Within r2SCAN+D3(BJ)-ATM, Ca₆Ga₂O [Fm3̄m] is found to have a volume of 25 Å³/atom.

Within r2SCAN+rVV10, Re₃Se₂Te₄ [P6̄m2] is found to have a volume of 25 Å³/atom.

Within PET-OMAD-S (machine-learned potential), Sc₄BiTeSeS [P2/m] is found to have a volume of 22 Å³/atom.

Bi₅GeS₅ [C2/m] was studied in r2SCAN, where its volume equals 27 Å³/atom.